First-principles data

amorphous Al3V, melt-quenched; DFT-PBEsol (remark: a learned potential made the glass); shortest distance from V to the nearest V: 2.24 Å; shortest distance from V to the nearest Al: 2.44 Å; shortest distance from Al to the nearest Al: 2.48 Å
vanadium disilicide in P6_222, no. 180, random distribution of vanadium vacancies, 17% of V sites, equivalent to 5.8 per 100 total lattice sites; DFT-PBEsol; shortest distance from V to the nearest V: 3.02 Å; shortest distance from V to the nearest Si: 2.39 Å; shortest distance from Si to the nearest Si: 2.38 Å